Computed values

PBE0@PBE predicts that Ag6MgCl8 (#225) (+1.6% biaxial strain in the (110) plane, other dimensions held) has a computed smallest direct gap of 3.385 eV.